Calculated properties

At the r2SCAN with spin-orbit coupling level, PbSb2Te4 in R-3m, no. 166 (temperature: 900, doping: 20) shows an n-type conductivity mass at 900 K and a doping level of 10²⁰ cm⁻³ of 0.28 m_e, a maximum n-type power factor at 900 K (τ = 10 fs) of 114.6 μW/(cm K²), a maximum n-type power factor along the best axis at 900 K (τ = 10 fs) of 134.8 μW/(cm K²), a p-type conductivity mass at 900 K and a doping level of 10²⁰ cm⁻³ of 0.28 m_e, a maximum p-type power factor at 900 K (τ = 10 fs) of 76.4 μW/(cm K²) and a peak thermoelectric power factor (PF) for holes along the most favourable axis at 900 K with a constant relaxation time of 10 fs of 108.5 μW/(cm K²).